Computed values

[PBEsol] ScHfSn (P4/nmm): formation energy = -0.6 eV per atom